DFT results

Crystal & Case & Functional & Result \\
\hline
the second transition state in the aqueous oxidation of the Si-Ge bond of Si(OH)3-Ge(GeH3)3 (a cluster model of SiGe) by HO2⁻ & 3 further explicit waters, etchant at 1 mol/L, multistep oxidation; at this point: Ge-O forms, Si-Ge breaks, O-O breaks and H transfer & ωB97M-V/SMD//B3LYP-D4 & Si-Ge WBO (bond to leaving group) 0.51; IAO atomic charge at the Si centre 1.71 e; q$_{IAO}$(leaving Ge) -0.24 e \\
transition state in the aqueous oxidation of the Si-Ge bond of SiH3-GeH3 (a cluster model of SiGe) by peracetic acid with HF & 3 further explicit waters, etchant at 1 mol/L, its parts already together, one-step oxidation; at this point: Si-O forms, Ge-O forms, Si-Ge breaks, O-O breaks and 2 H transfers & ωB97M-V/SMD//B3LYP-D4 & Si-Ge WBO (bond to leaving group) 0.75; IAO atomic charge at the Si centre 0.65 e; q$_{IAO}$(leaving Ge) 0.17 e; Wiberg index for the partially formed Si-O bond 0.40 \\
the first intermediate in the aqueous cleavage of the Si-Ge bond of SiH(GeH3)(OH)-GeH3 (a cluster model of SiGe) by water (helped by NH3) & 3 further explicit waters, etchant at 1 mol/L, associative path; at this point: adduct & ωB97M-V/SMD//B3LYP-D4 & Si-Ge WBO (bond to leaving group) 0.68; IAO atomic charge at the Si centre 0.99 e; q$_{IAO}$(leaving Ge) -0.06 e \\
the second transition state in the aqueous cleavage of the Si-Ge bond of SiH2F-GeH3 (a cluster model of SiGe) by F⁻ & 3 further explicit waters, etchant at 1 mol/L, associative path; at this point: Si-Ge breaks & ωB97M-V/SMD//B3LYP-D4 & Si-Ge WBO (bond to leaving group) 0.28; IAO atomic charge at the Si centre 1.40 e; q$_{IAO}$(leaving Ge) -0.32 e \\
first intermediate in the aqueous cleavage of the Si-Ge bond of SiH-Ge at a corner of a ten-atom cage cut from silicon and capped with H, as on a (111) face, with Si elsewhere (a cluster model of SiGe) by HF & 3 further explicit waters, etchant at 1 mol/L, associative path; at this point: adduct & ωB97M-V/SMD//B3LYP-D4 & Si-Ge WBO (bond to leaving group) 0.68; IAO atomic charge at the Si centre 0.46 e; q$_{IAO}$(leaving Ge) -0.13 e; WBI of the newly formed Si–F bond 0.31 \\
initial intermediate of water attack on the Si-Ge bond in Si(GeH$_{3}$)(OH)$_{2}$-GeH$_{3}$, a cluster model for SiGe, in aqueous solution & 2 further explicit waters, in pure water, associative path; at this point: adduct & ωB97M-V/SMD//B3LYP-D4 & Si-Ge WBO (bond to leaving group) 0.77; IAO atomic charge at the Si centre 1.24 e; q$_{IAO}$(leaving Ge) 0.01 e \\
the third transition state in the aqueous cleavage of the Si-Ge bond of SiF3-Ge(GeH3)3 (a cluster model of SiGe) by F⁻ & 3 further explicit waters, etchant at 1 mol/L, associative path; at this point: Si-Ge breaks & ωB97M-V/SMD//B3LYP-D4 & Si-Ge WBO (bond to leaving group) 0.06; IAO atomic charge at the Si centre 2.06 e; q$_{IAO}$(leaving Ge) -0.41 e \\